DFT results

Calculations on (dimethylamino)trimethylsilane adsorbed on amorphous SiO2 after drying, with exposed, strained Si and a free OH coverage of 1.4 per nm² (surface cell area 1.45 nm²) with transition-state theory on rev-vdW-DF2//r²SCAN+rVV10 (remark: not checked against measurements; one patch of a glass that a learned potential made; the slab has a lower form) yield an Arrhenius activation energy of molecular desorption at 250 °C of 1.55 eV, a lg(k_des/s⁻¹), molecular desorption, T = 150 °C of 1.4, a lg(k_des/s⁻¹), molecular desorption, T = 250 °C of 5.0, a lg(k_des/s⁻¹), molecular desorption, T = 350 °C of 7.3 and a lg(k_des/s⁻¹), molecular desorption, T = 450 °C of 9.0.